Calculated properties

r²SCAN gives Ir1 La2 Sn1 (P2<sub>1</sub>/m, No. 11) a ħω_p (intraband, unscreened) of 2.57 eV, a lowest principal unscreened plasma frequency of 1.89 eV, a lowest bulk plasmon energy of 12.44 eV, a solar energy absorption of an opaque layer of 48 %, a visible light transmittance of a 10 nm film of 37 % and a width of the energy range where the principal components of Re ε differ in sign of 0.00 eV.
r²SCAN predicts that ScHfAg6 (Pmm2) has a ħω_p (intraband, unscreened) of 3.98 eV, a lowest principal unscreened plasma frequency of 3.57 eV, a lowest bulk plasmon energy of 10.13 eV, a quasi-static Q<sub>LSPR</sub> (−ε<sub>1</sub>/ε<sub>2</sub>) at 633 nm of 0.07, a solar energy absorption of an opaque layer of 41 % and a visible light transmittance of a 10 nm film of 31 %.
r²SCAN predicts that Cu1 Nb1 Rh1 (I4mm, No. 107) has a ħω_p (intraband, unscreened) of 3.60 eV, a lowest principal unscreened plasma frequency of 3.26 eV, a lowest bulk plasmon energy of 12.05 eV, a solar energy absorption of an opaque layer of 46 %, a visible light transmittance of a 10 nm film of 15 % and a width of the energy range where the principal components of Re ε differ in sign of 0.00 eV.
r²SCAN gives Ge4 La2 Pd3 Ti1 (P-4m2, No. 115) a ħω_p (intraband, unscreened) of 3.24 eV, a lowest principal unscreened plasma frequency of 0.91 eV, a lowest bulk plasmon energy of 13.98 eV, a quasi-static Q<sub>LSPR</sub> (−ε<sub>1</sub>/ε<sub>2</sub>) at 633 nm of 0.04, a solar energy absorption of an opaque layer of 45 % and a visible light transmittance of a 10 nm film of 29 %.
r²SCAN predicts that Ga2 La1 Mg5 (Immm, No. 71) has a ħω_p (intraband, unscreened) of 3.97 eV, a lowest principal unscreened plasma frequency of 3.71 eV, a lowest bulk plasmon energy of 12.06 eV, a quasi-static Q<sub>LSPR</sub> (−ε<sub>1</sub>/ε<sub>2</sub>) at 633 nm of 0.25, a solar energy absorption of an opaque layer of 36 % and a visible light transmittance of a 10 nm film of 18 %.
r²SCAN predicts that Nb2 Zr1 (P6<sub>3</sub>/mmc, No. 194) has a ħω_p (intraband, unscreened) of 3.59 eV, a lowest principal unscreened plasma frequency of 3.39 eV, a lowest bulk plasmon energy of 18.81 eV, a quasi-static Q<sub>LSPR</sub> (−ε<sub>1</sub>/ε<sub>2</sub>) at 633 nm of 0.08, a solar energy absorption of an opaque layer of 34 % and a visible light transmittance of a 10 nm film of 13 %.
r²SCAN predicts that In2 Pd5 Sn1 (I4/mmm, No. 139) has a ħω_p (intraband, unscreened) of 6.32 eV, a lowest principal unscreened plasma frequency of 5.86 eV, a lowest bulk plasmon energy of 11.70 eV, a quasi-static Q<sub>LSPR</sub> (−ε<sub>1</sub>/ε<sub>2</sub>) at 633 nm of 0.70, a solar energy absorption of an opaque layer of 33 % and a visible light transmittance of a 10 nm film of 44 %.
r²SCAN gives Ge2 Pt2 Sr1 (I4/mmm, No. 139) a ħω_p (intraband, unscreened) of 4.93 eV, a lowest principal unscreened plasma frequency of 3.19 eV, a lowest bulk plasmon energy of 14.49 eV, a quasi-static Q<sub>LSPR</sub> (−ε<sub>1</sub>/ε<sub>2</sub>) at 633 nm of 0.90, a solar energy absorption of an opaque layer of 37 % and a visible light transmittance of a 10 nm film of 46 %.